r2SCAN+U+rVV10 gives tetragonal Cs₂MnI₅ (P4/mmm) an electrons per atom (filled shells, Cs 5p) of 6.0, a band centre from the Fermi level (filled shells, Cs 5p) of -7.69 eV, an electrons per atom (filled shells, Mn 3d) of 5.3, a band centre from the Fermi level (filled shells, Mn 3d) of -4.22 eV, an electrons per atom (filled shells, I 5p) of 5.5 and a band centre from the Fermi level (filled shells, I 5p) of -1.59 eV. r2SCAN+rVV10 predicts that AuAsTe (Pca21) has an electrons per atom (filled shells, Au 5d) of 9.5, a band centre from the valence band top (filled shells, Au 5d) of -4.72 eV, an electrons per atom (filled shells, As 4s) of 1.8, a band centre from the valence band top (filled shells, As 4s) of -10.62 eV, an electrons per atom (filled shells, As 4p) of 3.4 and a band centre from the valence band top (filled shells, As 4p) of -3.12 eV. r2SCAN+rVV10 gives monoclinic Rb₂LiNp₂S₆ (C2/m) an electrons per atom (filled shells, Rb 4p) of 6.0, a band centre from the valence band top (filled shells, Rb 4p) of -10.70 eV, an electrons per atom (filled shells, Np 6d) of 2.5, an electrons per atom (filled shells, Np 5f) of 3.9, a band centre from the valence band top (filled shells, Np 5f) of -1.06 eV and an electrons per atom (filled shells, S 3p) of 4.6. r2SCAN meta-GGA gives hexagonal Nb₆NiSn₂ (P6̄2m) an electrons per atom (filled shells, Sn 5p) of 2.8 and a band centre from the Fermi level (filled shells, Sn 5p) of -3.28 eV.